With DFT-LDA, we obtain for the point defect As_Te (site 1 of 2) in ordered SnS1.5Te0.5 in No. 1 (site fraction 1/4) a density of electronic states g(E) within roughly 0.4 eV on either side of the Fermi level of 0.174 states/eV per atom.
Calculations on the neutral point defect V_Sc in Mg2Sc3MnS8 in No. 166 (supercell of 28 atoms) with r2SCAN meta-GGA yield a density of electronic states g(E) within roughly 0.4 eV on either side of the Fermi level of 0.238 states/eV per atom, a spin polarisation of the electronic states near the Fermi level of 66.63 %, a total spin magnetic moment of the cell of 5 μ_B and a largest local spin magnetic moment μ_spin of 3.283 μ_B.